Calculated properties

r2SCAN+U run on Cu6Mn9O20 (Cm) finished: V/N = 10.5 A^3/atom